Calculated properties

formula  symmetry  functional  mean electron effective mass [electron masses]
GeIBr  P3m1, no. 156  r²SCAN+rVV10  0.39